Calculated properties

Compound, Symmetry, Functional, Reflectivity at 450 nm [%], Reflectivity at 550 nm [%], Reflectivity at 633 nm [%], Reflectivity at 650 nm [%]
FeGa2Ir4Mg, P4/mmm, r²SCAN, 51, 51, 50, 51
CN3O2Ti6, C2/m, r²SCAN, 46, 67, 73, 74
YRh3Si2, P6/mmm, r²SCAN, 41, 66, 63, 62
rock-salt EuTe, -, r²SCAN+rVV10, 26, 21, 20, 20
AlAu2Zn2, Cmc21, r²SCAN, 64, 63, 66, 68
IrNiPtTa, I-4m2, r²SCAN, 56, 49, 50, 49
GePt4Si3Y2, P-4m2, r²SCAN, 37, 49, 50, 51
Y4Ge3Si, Pmm2, r²SCAN, 45, 40, 40, 40
C2InSc4Sn, P-6m2, r²SCAN, 39, 51, 54, 55
AmFrTe2, R-3m, r²SCAN+rVV10, 20, 19, 22, 22
Pt7Si2Sn, I4/mmm, r²SCAN, 54, 58, 57, 57
AgCu3, P21/m, r²SCAN, 56, 67, 76, 79